formula & system & method & remark & magnesium partial atomic charge (IAO scheme, ground state) [e] \\
\hline
bixbyite In$_{2}$O$_{3}$(001) capped with amorphous Al$_{2}$O$_{3}$ & added Mg atom (bonded to 5 O at 2.10 to 2.22 Å and 1 H at 2.14 Å; 3.7 Å into the bixbyite In2O3 from the interface) at Mg on In's site with added H (charge 0; 3.8 Å into the bixbyite In2O3 from the interface) in a stack & hybrid DFT (HSE06) & one small model of the interface & 1.67 \\